Simulation summary

Task: estimate the a fit to the RPA's screening (on r²SCAN's bands) result for NbSbO$_{5}$ (C2/c, monoclinic).
Answer: inverse range of the screening 1.39 Å⁻¹

Q: What does a fit to the RPA's screening (on r²SCAN's bands) give for Y$_{2}$TeO$_{6}$ (P2$_{1}$2$_{1}$2$_{1}$, orthorhombic)?
A: The inverse range of the screening is 1.43 Å⁻¹.

Task: estimate the a fit to the RPA's screening (on r²SCAN's bands) result for scheelite-type YAsO$_{4}$ (I4$_{1}$/a, tetragonal).
Answer: inverse range of the screening 1.48 Å⁻¹

Task: estimate the a fit to the RPA's screening (on r²SCAN's bands) result for wurtz-stannite Ag$_{2}$HgGeS$_{4}$.
Answer: inverse range of the screening 1.24 Å⁻¹